{"formula": "the gas-phase dissociative ionization e⁻ + SnMe2F → SnMe2⁺ + F + 2 e⁻", "xc": "B2GP-PLYP-D3(BJ)//ωB97X-D3(BJ)", "remark": "not checked against measurements", "thermochemical threshold E_th(0 K) [eV]": 11.64}